Compound & Symmetry & Theory & Result \\
\hline
ThCoSi3 & I4mm & r²SCAN & phonon-limited resistivity at 300 K along the best direction in r2SCAN 20.03 μΩ cm; ratio of the highest to the lowest resistivity by direction in r2SCAN 2.54; phonon-limited resistivity at 77 K by Ziman's formula in r2SCAN 2.90 μΩ cm; rise of the phonon-limited resistivity with temperature at 300 K in r2SCAN 0.395 % per K; Drude lifetime of the electrons at 300 K in r2SCAN 13.9 fs; plasma energy in r2SCAN 3.75 eV \\
trigonal NaLaCu$_2$P$_2$ & #164 & r²SCAN & phonon-limited resistivity at 300 K along the best direction in r2SCAN 33.97 μΩ cm \\
monoclinic Rb$_2$Pd$_2$PbSn & #6 & r²SCAN & phonon-limited resistivity at 300 K along the best direction in r2SCAN 40.60 μΩ cm; ratio of the highest to the lowest resistivity by direction in r2SCAN 124.64; phonon-limited resistivity at 77 K by Ziman's formula in r2SCAN 21.47 μΩ cm; rise of the phonon-limited resistivity with temperature at 300 K in r2SCAN 0.336 % per K; Drude lifetime of the electrons at 300 K in r2SCAN 6.6 fs; plasma energy in r2SCAN 2.91 eV \\
TiB & Cmcm & r²SCAN & phonon-limited resistivity at 300 K along the best direction in r2SCAN 8.86 μΩ cm; ratio of the highest to the lowest resistivity by direction in r2SCAN 2.85; phonon-limited resistivity at 77 K by Ziman's formula in r2SCAN 0.66 μΩ cm; rise of the phonon-limited resistivity with temperature at 300 K in r2SCAN 0.47 % per K; Drude lifetime of the electrons at 300 K in r2SCAN 14.7 fs; plasma energy in r2SCAN 4.72 eV \\
inverse perovskite Sc$_3$InN & - & r²SCAN & phonon-limited resistivity at 300 K along the best direction in r2SCAN 21.50 μΩ cm; ratio of the highest to the lowest resistivity by direction in r2SCAN 1; phonon-limited resistivity at 77 K by Ziman's formula in r2SCAN 1.61 μΩ cm; rise of the phonon-limited resistivity with temperature at 300 K in r2SCAN 0.42 % per K; Drude lifetime of the electrons at 300 K 25.8 fs; plasma energy in r2SCAN 2.97 eV \\
hexagonal ScNb$_2$B$_6$ & #191 & r²SCAN & phonon-limited resistivity at 300 K along the best direction in r2SCAN 8.09 μΩ cm; ratio of the highest to the lowest resistivity by direction in r2SCAN 1.68; phonon-limited resistivity at 77 K by Ziman's formula in r2SCAN 0.52 μΩ cm; rise of the phonon-limited resistivity with temperature at 300 K in r2SCAN 0.497 % per K; Drude lifetime of the electrons at 300 K in r2SCAN 16.7 fs; plasma energy in r2SCAN 5.60 eV \\
orthorhombic ScSiH & #63 & r²SCAN & phonon-limited resistivity at 300 K along the best direction in r2SCAN 13.49 μΩ cm; ratio of the highest to the lowest resistivity by direction in r2SCAN 2.06; phonon-limited resistivity at 77 K by Ziman's formula in r2SCAN 1.89 μΩ cm; rise of the phonon-limited resistivity with temperature at 300 K in r2SCAN 0.454 % per K; Drude lifetime of the electrons at 300 K in r2SCAN 20.2 fs; plasma energy in r2SCAN 3.54 eV \\
tetragonal NaThH$_4$ & #123 & r²SCAN & phonon-limited resistivity at 300 K along the best direction in r2SCAN 27.33 μΩ cm; ratio of the highest to the lowest resistivity by direction in r2SCAN 1.41; phonon-limited resistivity at 77 K by Ziman's formula in r2SCAN 5.26 μΩ cm; rise of the phonon-limited resistivity with temperature at 300 K 0.43 % per K; Drude lifetime of the electrons at 300 K in r2SCAN 12.0 fs; plasma energy in r2SCAN 3.66 eV \\